Task: estimate the RPBE//rev-vdW-DF2 result for the reaction Ru(cymene)(chd)* + O* → Ru(cyclo[C(C(CH3)2)CHCHC(CH3)CHCH])(chd)* + OH* on Ru(0001) (chd: 1,3-cyclohexadiene, cymene: p-cymene) (remark: this method puts whole depositions too far uphill; a bond is so stretched that an adsorbate may be little more than its pieces).
Answer: energy change of the surface reaction, each species adsorbed on its own -0.66 eV

Task: estimate the hybrid DFT (HSE06) result for a B–Sb defect pair (B_Si–Sb_Si) in c-elemental silicon (in its lowest form at each charge).
Answer: lowest principal elastic dipole moment at charge 0 (positive sign: defect expands the lattice) -4.2 eV, P2 (q = 0), elastic dipole tensor eigenvalue with P1 ≤ P2 ≤ P3 (positive for expansion) -4.2 eV and highest principal component of the elastic dipole tensor, P_max (charge state 0, positive for expansion of the host) -2.7 eV